Calculated properties

BeZnS2 (space group #122), (110) face, 3.6-Å-thick slab by MS0 => ionization energy 6.9 eV
Mg4ZrAg5 (space group #123) by SevenNet-l3i5 (machine-learned potential) => bulk modulus 72 GPa
ZrPdNiSn (space group #216), (110) face, 4.5-Å-thick slab by vdW-DF3-opt2 => density of states within about 0.2 eV of the Fermi level 0.870 states/eV per atom
Y8As4PSe3 (space group #166), As_i^{0}, 32-atom supercell, referenced to the pure elements by r2SCAN+D3(BJ)-ATM => formation energy 3.5 eV
BeCu2I4 (space group I-42m), (101) surface, 10.5 Å film by DFT-HSE06 => theoretical band gap 4.0 eV
Ta3V2CN4 (space group #187), Vac_N^{0} (next to 6 Ta), 40-atom supercell by PBEsol+DMFT => largest lasting moment of a d shell in the paramagnet 0.218 μB, largest instantaneous moment of a d shell 1.733 μB
Cs2GeF2Cl4 (space group #139), (100) face, 3.5-Å-thick slab by HSEsol+SOC => electron affinity 2.4 eV
In2Te, (100) slab, film thickness ~9 Å by DFT-PBEsol => density of states within about 0.2 eV of the Fermi level 0.342 states/eV per atom
La6YS8 (space group #139) by r2SCAN+SOC => density of states within about 0.4 eV of the Fermi level 0.448 states/eV per atom
double perovskite Sr2YSbO6, (010) face, 11.7-Å-thick slab by rev-vdW-DF2 (remark: doubtful: it includes the strain energy of another functional's geometry) => surface energy 1.4 J/m²
CuMoO4 (copper molybdate) (space group #63), (110) face, 9.6-Å-thick slab by DFT-HSE06 => ionization energy 6.1 eV
CaCo2P2 (space group #129), (100) face, 3.8-Å-thick slab by DFT-PBEsol => work function 3.7 eV
Be8Se7O (space group #156) by DFT-PBEsol => hole mass (harmonic mean over directions) 0.451 m_e, shear modulus (Hill average) 56.38 GPa, Young's modulus (Hill average) 139.0 GPa, highest zone-centre vibration of the computed cell 610.4 cm⁻¹, median energy of the optical transitions 6.435 eV, energy of mixing from BeO and BeSe in the P63mc structure 126.3 meV/atom
CrGaB2O6 (space group #148), V_Ga^{0}, 40-atom supercell, referenced to the pure elements by DFT-HSE06 (remark: doubtful: it includes the strain energy of another functional's geometry) => formation energy 9.2 eV
Rb3KZn2SnPb (space group #6) by DFT-HSE06 => formation energy -0.2 eV per atom
Sc5NiAg4 (space group #123), (110) face, 9.3-Å-thick slab by DFT-HSE06 => density of states within about 0.2 eV of the Fermi level 0.725 states/eV per atom